GFN1-xTB (tight binding) gives ordered Ge₀.₂Si₀.₈C [I4̄m2, tetragonal] (remark: doubtful) a hole mass (harmonic mean over directions) of 0.720 m_e.